DFT results

DFT (r2SCAN) gives Pd4ZnAl3 (R-3m) (remark: metallic, and in good metals electrons carry most of the heat) a B/G of 3.21, a longitudinal sound velocity of 5.31 km s⁻¹, a sound velocity vT (shear mode) of 2.49 km s⁻¹, an average speed of sound of 2.81 km s⁻¹, a θ_Debye of 345 K and a κL,min of 0.98 W/mK.
DFT (r2SCAN) gives Pd6AuIn2 (C2/m) an enthalpy of formation of -0.4 eV/atom.
DFT (r2SCAN) gives Ba3ZnSb2O9 (P-3m1) a ΔE_hull of 0.0 meV/atom, a cohesive energy Ec of 4.87 eV/atom, a crystallographic density Dx of 6.99 g/cc and a ΔEf with SOC of -2.313 eV/atom.
DFT (r2SCAN) gives CuVO3F (P-1) an effective mass of electrons of 3.20 mₑ.
r2SCAN+rVV10 gives K2Hg3Si2S8 (C2) a minimum Si–S interatomic distance of 2.09 Å, a minimum Hg–S interatomic distance of 2.36 Å and a minimum K–S interatomic distance of 3.20 Å.
DFT (r2SCAN) gives ZrNi4Ga3 (R-3m) a volume-normalized absorption cross section of a small nanosphere in water (400–700 nm) of 21 μm²/μm³ and a volume-normalized absorption cross section of a small nanosphere in water (700–1350 nm) of 6.4 μm²/μm³.
DFT (r2SCAN) predicts that Ag12Zn2Ga5 (C2/m) has an enthalpy of formation of 0.0 eV/atom.
DFT (r2SCAN) gives Ca3AuZn (C2/m) an interband imaginary permittivity ε″ at 0.5 eV of 86, an interband imaginary permittivity ε″ at 0.75 eV of 49, an interband imaginary permittivity ε″ at 1 eV of 33, an interband imaginary permittivity ε″ at 1.25 eV of 18, an interband imaginary permittivity ε″ at 1.5 eV of 14 and an interband imaginary permittivity ε″ at 2 eV of 6.9.
DFT (r2SCAN) predicts that YZnSi (P63/mmc) has an average volume of yttrium atoms by Bader partitioning of 16.1 Å^3, an average volume of zinc atoms by Bader partitioning of 18.4 Å^3 and an average volume of silicon atoms by Bader partitioning of 24.2 Å^3.
DFT (r2SCAN) predicts that ordered Hf0.5Ti0.5N (P63/mmc) has a Hf 5d PDOS at EF (states/eV/Hf atom) of 0.034, a Ti 3d PDOS at EF (states/eV/Ti atom) of 0.077 and a N 2p PDOS at EF (states/eV/N atom) of 0.010.
DFT (r2SCAN) predicts that Ba3MgRu2O9 (P63/mmc) has a stiffness matrix element C11 of 213 GPa, a stiffness matrix element C12 of 74.8 GPa, a stiffness matrix element C13 of 65.0 GPa, a stiffness matrix element C33 of 226 GPa and a stiffness matrix element C44 of 49.0 GPa.
DFT (r2SCAN) predicts that PtCu9Au2 (P4/mmm) has an enthalpy of formation of -0.1 eV/atom.